Calculated properties

Compound	Symmetry	Case	Theory	Result
Al3InAsSb3	R3m, No. 160	-	DFT (LDA)	E_form -0.19 eV/atom
Hf2Ru3N5 (hafnium ruthenium nitride)	I4/mmm, No. 139	-	DFT-r2SCAN	DOS within ~0.2 eV of E_F 0.407 states/eV per atom; spin polarisation near the Fermi level -41.41 %
La2MnCo3P4	P-4m2	on the lattice of La2MnIr3P4	SCAN+rVV10	DOS within ~0.2 eV of E_F 0.537 states/eV per atom; spin polarisation near the Fermi level -34.17 %; maximum spin magnetic moment on a single atom 3.710 Bohr magnetons
Pt-Ni compound Pt7Ni5	Pmm2, No. 25	-	DFT-r2SCAN	magnetic moment per atom 0.55 μ_B/atom